Y3Rh2IrSn3 (space group P-62m) was studied in r²SCAN, where its absorption of a small sphere in water (400 to 700 nm) equals 14 μm²/μm³ and its absorption of a small sphere in water (700 to 1350 nm) equals 6.4 μm²/μm³.

CrAg2O2 (space group P-3m1) was studied in r2SCAN+U, where its absorption of a small sphere in water (400 to 700 nm) equals 21 μm²/μm³ and its absorption of a small sphere in water (700 to 1350 nm) equals 14 μm²/μm³.

Within r²SCAN, CoYLa3 (space group C2/m) is found to have an absorption of a small sphere in water (400 to 700 nm) of 16 μm²/μm³ and an absorption of a small sphere in water (700 to 1350 nm) of 4.9 μm²/μm³.

Within r²SCAN, Y3Pd4Ga2 (space group C2/m) is found to have an absorption of a small sphere in water (400 to 700 nm) of 25 μm²/μm³ and an absorption of a small sphere in water (700 to 1350 nm) of 4.8 μm²/μm³.

Within r²SCAN, Sn4PtPd15 (space group P4/mmm) is found to have an absorption of a small sphere in water (400 to 700 nm) of 15 μm²/μm³ and an absorption of a small sphere in water (700 to 1350 nm) of 3.5 μm²/μm³.

YLaTe6 (space group Amm2) was studied in r2SCAN+rVV10, where its absorption of a small sphere in water (400 to 700 nm) equals 24 μm²/μm³ and its absorption of a small sphere in water (700 to 1350 nm) equals 1.9 μm²/μm³.

Within r²SCAN, Cs7Au5H2 (space group Immm) is found to have an absorption of a small sphere in water (400 to 700 nm) of 4.7 μm²/μm³ and an absorption of a small sphere in water (700 to 1350 nm) of 20 μm²/μm³.

Within r²SCAN, WMoRu6 (space group P-6m2) is found to have an absorption of a small sphere in water (400 to 700 nm) of 6.2 μm²/μm³ and an absorption of a small sphere in water (700 to 1350 nm) of 3.2 μm²/μm³.

Within r²SCAN, Cu3SbS2 (space group C2/m) is found to have an absorption of a small sphere in water (400 to 700 nm) of 24 μm²/μm³ and an absorption of a small sphere in water (700 to 1350 nm) of 11 μm²/μm³.

Ru5Nb4Sc (space group P4/mmm) was studied in r²SCAN, where its absorption of a small sphere in water (400 to 700 nm) equals 7.6 μm²/μm³ and its absorption of a small sphere in water (700 to 1350 nm) equals 5.0 μm²/μm³.

Within r2SCAN+rVV10, Bi2BaSb (space group P4/mmm) is found to have an absorption of a small sphere in water (400 to 700 nm) of 19 μm²/μm³ and an absorption of a small sphere in water (700 to 1350 nm) of 2.6 μm²/μm³.

Within r²SCAN, PdNi2Mo (space group P4/mmm) is found to have an absorption of a small sphere in water (400 to 700 nm) of 10 μm²/μm³ and an absorption of a small sphere in water (700 to 1350 nm) of 3.2 μm²/μm³.

La2Rh3PtGa4 (space group P-4m2) was studied in r²SCAN, where its absorption of a small sphere in water (400 to 700 nm) equals 18 μm²/μm³ and its absorption of a small sphere in water (700 to 1350 nm) equals 5.9 μm²/μm³.

Within r²SCAN, Ga2PtRhCa (space group P4/nmm) is found to have an absorption of a small sphere in water (400 to 700 nm) of 22 μm²/μm³ and an absorption of a small sphere in water (700 to 1350 nm) of 5.2 μm²/μm³.

Within r²SCAN, Sn4NiMg (space group I4/mcm) is found to have an absorption of a small sphere in water (400 to 700 nm) of 8.9 μm²/μm³ and an absorption of a small sphere in water (700 to 1350 nm) of 3.5 μm²/μm³.

Within r2SCAN+rVV10, Sr2Au2BiP (space group P-6m2) is found to have an absorption of a small sphere in water (400 to 700 nm) of 12 μm²/μm³ and an absorption of a small sphere in water (700 to 1350 nm) of 2.7 μm²/μm³.